[HSE06 (our DFT code, cutoff ev: 520, free layers: 3, k points: 16, layers: 7, vacuum ang: 18)] oxygen adsorbed on a single atomic layer of palladium over rhodium on iridium (111): adsorption energy of oxygen at a coverage of 1/4 ML = -0.78 eV, ΔWF at 1/4 ML coverage = 0.96 eV
[r2SCAN (our DFT code, on a learned potential's structure, coarse mesh)] a Σ13(510) grain boundary in Cu with C in hole 1 and O for its roomy atom and its tight atom taken out: segregation energy per point defect = -0.86 eV
[LDA (SIESTA, on a learned potential's structure, single-ζ)] Σ3(112) grain boundary in Ir with P at interstitial site 1: RA = 0.607 fΩ m²
[a tunnelling model on HSE06 with spin–orbit coupling] Ga for Si in plane 2 (site 3, with 1 Ti and 4 Si as neighbours) at a contact of amorphous Ti0.50Si0.50 on Si, sample 7: decimal logarithm of the specific contact resistivity in ohm cm² = -8.89
[r2SCAN (VASP, on a learned potential's structure, coarse mesh)] Cu Σ9(221) GB with interstitial C (site 1) and substitutional O (large-volume site) and S (small-volume site): segregation energy per point defect = -0.67 eV, grain boundary energy (GBE) = -0.81 J/m^2
[HSE] O-Ge-O migration pathway of Be in non-crystalline SiO2 with Ge in place of Si⁴⁺ (structural model A, 171° and 126° Si-O-Si angles around site 135): formation energy with the atom's chemical potential taken in crystalline Si = -1.87 eV
[r2SCAN (VASP, free layers: 3, k points: 12, layers: 6)] O/Ir/Ir/Pd(111) at +0.6% strain: adsorption energy of oxygen at a coverage of 1/4 ML = -1.90 eV
[r2SCAN (CP2K, on a learned potential's structure, transmission mesh ang: 130)] (11-24) GB in Ru interstitially doped with C at positions 1 and 3: RA = 0.722 fΩ m²
[PET-MAD (a learned potential, relaxed ang: 6.5)] a Σ13(134) grain boundary in Mo with O in hole 3 and C for its roomy atom and its tight atom taken out: segregation energy per point defect = -1.04 eV, grain boundary energy (GBE) = 1.43 J/m^2, grain boundary excess volume = 1.42 Å
[CCSD(T) at the basis limit] H3Ge–OH bond insertion by SiHBr: insertion barrier relative to separated reactants = -45.52 kJ/mol, ΔE_rxn = -277.03 kJ/mol
[r²SCAN] Si-site C at the junction of amorphous Ti0.62(Si,Ge)0.38 with Si0.5Ge0.5 (sample no. 1, layer 4, site no. 2, local environment: 2 Ge, 2 Si): extra volume due to the impurity atom = -14.6 Å^3, residual ΔE after dopant removal = 0.00051 eV, absolute residual ΔV after dopant removal = 0.086 Å^3
[HSE06 (our DFT code, on a learned potential's structure, mesh ang: 32)] 3-fold supercell of the tungsten Σ3(112) grain boundary with fluorine and silicon at interstitial positions 1 and 3, respectively, and sulfur replacing the compressed host atom: segregation energy per point defect = -0.54 eV
[HSE] B migration in charge state +1 along the Si⁰–Si²⁺–O path at the Si(001)/SiO2 interface (model A, entry 40, Si–Si bond length 2.36 Å, Si–O–Si bond angle 144°): form. energy (ref. atom in c-Si and same-charge host) = 1.20 eV
[HSE06 with spin–orbit coupling] Ga_Ge at film site 17 of the a-Ti0.50(Si,Ge)0.50/Si0.5Ge0.5 contact (wide sample 3, neighbors: 5 Ti, 1 Ge, 3 Si): impurity segregation energy from the bulk = -0.56 eV, electron SBH shift = -0.001 eV
[r2SCAN (our DFT code, on a learned potential's structure, coarse mesh)] a (21-30) grain boundary in Ru with O in hole 1 and O in hole 2: segregation energy per point defect = -2.06 eV, grain boundary energy (GBE) = -0.26 J/m^2
[r²SCAN] Sb substituting for Ge in plane 4 (site 3, 2 Ge and 2 Si neighbors) at the a-Ti0.50(Si,Ge)0.50/Si0.5Ge0.5 interface, sample 22: extra volume due to the impurity atom = 7.24 Å^3, residual ΔE after dopant removal = 0.00076 eV, absolute residual ΔV after dopant removal = 0.18 Å^3
[r²SCAN] Σ11(113) grain boundary in Mo with C at interstitial site 1, S at interstitial site 3 and a vacancy at the most open host site: segregation energy per point defect = -1.15 eV, grain boundary energy (GBE) = 1.84 J/m^2, grain boundary excess volume = 1.09 Å, RA = 1.033 fΩ m²
[the mean of r2SCAN and BEEF-vdW] oxygen on Rh_ML/Ir(111) exposed to 10 L O2 at 450 K: adsorption energy of the last O atoms added = -1.51 eV, mean ΔE_ads per adsorbed O atom = -1.79 eV
[r2SCAN (our DFT code, on a learned potential's structure)] Σ13(510) GB in Mo containing an interstitial O impurity in cavity 1: RA = 0.93 fΩ m²
[HSE06 (our DFT code, on a learned potential's structure, coarse mesh)] a Σ7(123) grain boundary in Rh with O in hole 2: segregation energy per point defect = -0.47 eV
[HSE06 with spin–orbit coupling] Se for Si in plane 4 (site 8, with 4 Si as neighbours) at a contact of amorphous Ti0.50Si0.50 on Si, wide sample 7: impurity segregation energy from the bulk = -0.77 eV, electron SBH shift = -0.524 eV
[the mean of r2SCAN and BEEF-vdW] oxygen on Mo_ML/W(110) exposed to 30 L O2 at 450 K: adsorption energy of the last O atoms added = -3.65 eV, mean ΔE_ads per adsorbed O atom = -3.97 eV
[LDA (CP2K, on a learned potential's structure, mesh ang: 28, transmission mesh ang: 130)] Cu Σ27(115) GB + vacancy (tight site, 2× cell): RA = 0.122 fΩ m²
[r2SCAN (our DFT code, on a learned potential's structure, lead ang: 30, mesh ang: 30, transmission mesh ang: 130)] Σ3(111) grain boundary in W with S at interstitial site 1: RA = 1.770 fΩ m²